DFT results

Task: estimate the LAK on r2SCAN geometries result for an O atom (bonded to 1 In, 1 Ga and 1 Zn at 1.80 to 2.10 Å) in amorphous InGaZnO4 (no defects, quench #3) (remark: such values missed their lab check; a learned potential made the glass).
Answer: ¹⁷O C_Q 5.11 MHz